Calculated properties

compound; space group; functional; result
orthorhombic ScMg2PN4; Pmn2_1, orthorhombic; r²SCAN shifted to the HSE06 gap; "refractive index in the long-wavelength limit 2.11; high-frequency dielectric constant ε_∞ 4.45; n(589 nm) 2.17; zero-frequency electronic birefringence Δn(0) 0.031; birefringence (λ = 589 nm) 0.037; ν_d 27"
La5In2Si; Pbam; r2SCAN; "CIE 1976 lightness 79; redness (a*) 0.00; CIELAB yellow-blue coordinate b* 3; metric chroma C*_ab 3"
La3Pd4Ga7; C2/m; r2SCAN; "ε_1 at 633 nm -10; ε_2 at 633 nm 23"
monoclinic ZrCu2TeSeS; C2/m, monoclinic; r2SCAN; "mean net atomic charge of Cu from Bader analysis 0.30 e; mean net atomic charge of Zr from Bader analysis 1.91 e; mean net atomic charge of Te from Bader analysis -0.74 e; mean net atomic charge of Se from Bader analysis -0.73 e; mean net atomic charge of S from Bader analysis -1.04 e"
monoclinic ScFeTlCl6; C2, monoclinic; HSE06; max abs(m) in Fe atomic spheres 3.62 μB
monoclinic Al2Se3; P2_1/c, monoclinic; r²SCAN+rVV10; "m*_e (∥ layers) 0.44 m_0; electron density-of-states effective mass 1.2 m_0; N_C (300 K) 3.5e+19 cm⁻³; energy of the next conduction band above the lowest one 0.00 eV; effective mass of a hole (m*_h) 3.3 m_0; in-plane hole mass 2.3 m_0"
monoclinic V2ZrBa3O9; C2, monoclinic; HSE06; computed band-gap energy 2.5 eV
orthorhombic Ni4YGe; Cmmm, orthorhombic; r2SCAN; "volume-normalised absorption cross-section of a small spherical particle in water over 400–700 nm 23 μm²/μm³; volume-normalised absorption cross-section of a small spherical particle in water over 700–1350 nm 4.5 μm²/μm³"